Task: estimate the r2SCAN molecular dynamics result for the recoil ejection of H from the surface of HF-modified H-Si(111) (originally one H on each top Si, 5.2 HF/nm² added) (single recoil event of 4.168 eV, H knocked outward at 0° to the surface normal, starting 1.44 Å below the highest atom, 1 H-Si bond to the substrate, 1.15 nm² supercell at 0 K).
Answer: strongest attractive force pulling the hydrogen atom back towards the surface 2.73 eV/Å, H height change z − z<sub>0</sub> at the peak restoring force 1.15 Å, off-normal flight angle at the point of H escape 74 deg, in-plane kinetic energy of H on leaving the surface 0.24 eV, instantaneous kinetic energy of the substrate atoms as the H breaks clear 0.07 eV and max. displacement in the slab as the H gets clear 0.91 Å